Within HSE06, HgBiOTe (Cmme) (at 1.5 GPa) is found to have a min. optical phonon freq. at Γ (imag. as negative) of -95.93 cm-1.
Within SevenNet-l3i5 (machine-learned potential), Er2SbO2 (I4/mmm) is found to have a min. optical phonon freq. at Γ (imag. as negative) of 54.59 cm-1.